When rhombohedral PtMn (space group R-3m, rhombohedral) is calculated with r2SCAN meta-GGA (remark: not the ground state), the ΔE (vs. P4/mmm phase) is 258.5 meV per atom, the Poisson's ratio (Hill) is 0.346, the longitudinal acoustic velocity (polycrystalline average) is 4.231 km/s, the transverse sound velocity vt of the polycrystalline aggregate is 2.055 km/s and the elastic-constant Debye temperature TD is 277.9 K. When beta′-NbRu is calculated with PBE+SOC, the ΔEf is -0.2 eV atom⁻¹.